DFT results

Compound, Space group, Case, Functional, Remark, Net spin moment of the cell [μB], Largest spin moment on one atom [μB]
Cu2ZnSnS4, Pmn21, "Bi substituting for S (site 3 of 3), 1 in 16", PBEsol, "doubtful: the moment doesn't fit the electron count, so bands are partly filled on this k-mesh", 0.877, 0.143